Simulation summary

Task: estimate the optB88-vdW//rev-vdW-DF2 result for NH₃* dissociation into NH₂* + H* on the Ir(111) surface at an acac coverage of 3.1 nm⁻² (1.61 nm² cell, acac: acetylacetonate) (remark: not checked against measurements; the layer rearranges into a higher form than its reference, and a lower one may exist; the layer rearranges into a lower form than its reference; the layer has a lower arrangement that the search missed; the search may have missed a lower arrangement of the layer).
Answer: reaction energy relative to isolated adsorbed species, without coadsorbate interactions 0.65 eV

Task: estimate the HSE06-D3(BJ)//r2SCAN+rVV10 result for the etch step (*Si)2GeCl2 → the surface without it + GeCl2(g) (GeCl2 leaving; once the site has reacted with 1 Cl2) on Si₀.₅Ge₀.₅(100) (2×1) reconstruction with one Cl on each atom of the dimers (one Ge at the site coordinated before the step to Cl at 2.14 and 2.24 Å and Si at 2.37 and 2.46 Å, 1.22 nm² simulation cell) (remark: r2SCAN+rVV10 missed its lab check on desorption; includes the strain of a crowded layer; one random arrangement of the alloy).
Answer: E_rxn to the isolated products 1.31 eV and desorption energy of the gaseous reaction product 0.45 eV

Q: What does optB88-vdW//rev-vdW-DF2 give for *CH₃CNC + *O → *CH₂CNC + *OH on Ru(0001) (remark: not checked against measurements)?
A: The reaction energy relative to isolated adsorbed species, without coadsorbate interactions is 0.53 eV.

Q: What does r2SCAN+rVV10 give for the reaction Br* + H* → HBr(g) (recombinative desorption) at two neighbouring top atoms (Si-Br and Si-H) on otherwise hydrogen-covered (0001) face of 4H-SiC (periodic cell with a 0.98 nm² cross section) (remark: not checked against measurements)?
A: The ΔE_rxn (to separated products) is 4.16 eV.

Task: estimate the optB88-vdW//rev-vdW-DF2 result for *CCHCHCHCCH₂CH₂CHO → *CCHCHCHCCH₂CH₂CO + *H over Rh(111) (remark: not checked against measurements).
Answer: reaction energy relative to isolated adsorbed species, without coadsorbate interactions -0.62 eV

Task: estimate the rev-vdW-DF2//r2SCAN+rVV10 result for the reaction Ge (adatom) + Ga (top layer) → Ge (top layer) + Ga (adatom) (an adatom's exchange into the top layer) on clean GaN(11-20) (1.14 nm² cell) (remark: not checked against measurements).
Answer: E_rxn -0.53 eV

Q: What does ωB97M-V//r2SCAN+rVV10 with a CCSD(T) cluster correction give for the etch step (*Si)GeH3 → *SiH + GeH2(g) (GeH2 leaving) on Si(111), with one H on each top Si atom (1.15 nm² cell) (remark: r2SCAN+rVV10 missed its lab check on desorption)?
A: The E_rxn to the isolated products is 2.13 eV.

Q: What does optB88-vdW//r2SCAN+rVV10 give for the reaction [C2H5S]* + Ru(tmm)(CO)3 → [C2H5S]Ru(tmm)(CO)2* + CO (Ru(tmm)(CO)3 = tricarbonyl(trimethylenemethane)ruthenium) at a full inhibitor layer of ethanethiol (bound by EtSH → C2H5S* + ½ H2; 5.0 per nm²) on pristine (100) surface of TiN (lateral cell area: 1.78 nm²) (remark: not checked against measurements; other bonds change too)?
A: The E(adsorbed products) − E(separated reactants) is 0.90 eV and the ΔE_rxn (separated reactants → separated products) is 0.76 eV.

Q: What does r2SCAN+rVV10 give for the reaction NH2* + H* → NH* + H2(g) (elimination from an adsorbed fragment; the group's H leaves with the other site's H, and its N atom bonds to that site) at two bonded surface atoms (Ga-NH2 and N-H) on otherwise clean (101̄0)-oriented GaN surface (1.32 nm² slab cell) (remark: not checked against measurements)?
A: The energy of reaction to the separated products is 3.89 eV.

Q: What does rev-vdW-DF2 give for Hf(NH₃)Br₄(a) → Hf(NH₃)Br₃(a) + Br(a) on HfN(100)-Hf/N (remark: this method puts whole depositions too far uphill; the program warned about an electronic state)?
A: The reaction energy relative to isolated adsorbed species, without coadsorbate interactions is 0.61 eV.

Task: estimate the r2SCAN+rVV10 result for the reaction O-H* + MoCl5 → O-MoCl4* + HCl at a full inhibitor layer of aniline (bound by aniline + OH* → C6H6N* + H2O; 2.3 per nm²) on hydroxylated m-ZrO₂(1̄11) surface (4.5 bridging OH/nm²) (lateral cell area: 1.33 nm²) (remark: not checked against measurements; the separated products may be too high).
Answer: ΔE_rxn (separated reactants → separated products) -0.95 eV

Task: estimate the HSE06-D3(BJ)//r2SCAN+rVV10 result for the reaction O-H* + O-WF5* → (O)2WF4* + HF (later ligand exchange; following O-H* + WF6 → O-WF5* + HF; the grafted W is bonded to one O of the surface) on α-phase Al₂O₃(0001) surface after hydroxylation, with an areal density of bridging OH of 15.3 nm⁻² (1.37 nm² slab cell) (remark: not checked against measurements).
Answer: energy of reaction to the separated products 0.35 eV, reaction energy to the adsorbed products, before desorption -0.37 eV and energy cost of desorbing the gaseous product from the surface 0.72 eV

Q: What does RPBE//rev-vdW-DF2 give for *BHBr → *BH + *Br over W(110) (remark: not checked against measurements)?
A: The reaction energy relative to isolated adsorbed species, without coadsorbate interactions is -0.81 eV.

Q: What does RPBE//rev-vdW-DF2 give for RuCl₂(CO)₃(ad) + Al(N(CH₃)₂)2(ad) → RuCl(CO)₃(ad) + Al(N(CH₃)₂)2Cl(ad) on RuAl(100) (Al-terminated) (remark: this method puts whole depositions too far uphill)?
A: The reaction energy relative to isolated adsorbed species, without coadsorbate interactions is -0.85 eV.

Task: estimate the r2SCAN+rVV10 result for the reaction SiMe3(NHSiMe3) → hmds* + H* (by N-H scission, opening one of the surface's Si-O bonds; SiMe3(NHSiMe3) = hexamethyldisilazane) on methylated amorphous SiO₂ with 2.8 × 10¹⁴ Si-CH₃/cm² and 1.4 × 10¹⁴ OH/cm² (SiOCH model) (lateral cell area: 1.45 nm²) (remark: not checked against measurements; one patch of a glass that a learned potential made; the slab may have a lower form).
Answer: E(adsorbed products) − E(separated reactants) 1.00 eV

Task: estimate the optB88-vdW//rev-vdW-DF2 result for the reaction C2H4* → 2 CH2* on Si/Ti-terminated C54-TiSi2(131) (axes a < b < c) (remark: not checked against measurements).
Answer: reaction energy relative to isolated adsorbed species, without coadsorbate interactions -0.22 eV

Task: estimate the RPBE//rev-vdW-DF2 result for the dissociation of adsorbed CH₃NH into adsorbed CH₃ and NH on the Al-terminated Al₃Ti(110) surface (remark: not checked against measurements).
Answer: reaction energy relative to isolated adsorbed species, without coadsorbate interactions -0.31 eV

Q: What does r2SCAN+rVV10//rev-vdW-DF2 give for cleavage of hydrogen from surface-bound CHOH, with HCO and H both staying adsorbed, on CoSi₂(111) terminated by silicon (remark: not checked against measurements)?
A: The reaction energy relative to isolated adsorbed species, without coadsorbate interactions is -0.61 eV.

Q: What does r2SCAN+rVV10 give for the reaction O-H* + MoO2Br2 → O-MoOBr2(OH)* on amorphous TiO₂ film surface with an areal OH density of 4.1/nm² (lateral cell area: 1.46 nm²) (remark: not checked against measurements; one patch of a glass that a learned potential made)?
A: The E(adsorbed products) − E(separated reactants) is -1.22 eV.

Task: estimate the rev-vdW-DF2 result for the reaction COOH* → CO2* + H* on Al-terminated θ-CuAl2(001) (remark: not checked against measurements).
Answer: reaction energy relative to isolated adsorbed species, without coadsorbate interactions -0.67 eV

Task: estimate the optB88-vdW//rev-vdW-DF2 result for the reaction AlHCl* → AlH* + Cl* on Al/Rh-terminated RhAl(110) (remark: this method puts whole depositions too far uphill; a bond is so stretched that an adsorbate may be little more than its pieces).
Answer: reaction energy relative to isolated adsorbed species, without coadsorbate interactions 0.64 eV

Task: estimate the optB88-vdW//rev-vdW-DF2 result for the reaction Sc(N(CH3)2)3* → Sc(N(CH3)2)2* + N(CH3)2* on Al/Sc-terminated Al3Sc(111) (remark: this method puts whole depositions too far uphill).
Answer: reaction energy relative to isolated adsorbed species, without coadsorbate interactions 0.27 eV

Q: What does r2SCAN on r2SCAN+rVV10 geometries give for the reaction Si-H + HBr → Si-Br + H2 of one molecule with one Si-H bond in amorphous hydrogenated silicon carbonitride (a-SiCN:H) containing 39 at.% hydrogen (Si₃₆N₂₂C₂₈H₅₄ model) (local environment of one 1.5 Å bond selected for an energetically low transition state: target Si linked to 1 H, 1 N and 2 C, outgoing H to 1 Si) (remark: the same calculation in r2SCAN+rVV10 missed its lab check on reaction energies; the glass is a bond-switching model)?
A: The reaction energy E_rxn (w.r.t. the isolated molecule and bare glass, by-product outgassed, negative if downhill) is -0.85 eV.

Task: estimate the r2SCAN+rVV10//rev-vdW-DF2 result for the reaction Rh(Cp)* → Rh(cyclo[CCHCHCHCH])* + H* on Si-terminated MnP-type RhSi(011) (axes b < a < c) (remark: this method puts whole depositions too far uphill).
Answer: reaction energy relative to isolated adsorbed species, without coadsorbate interactions 0.38 eV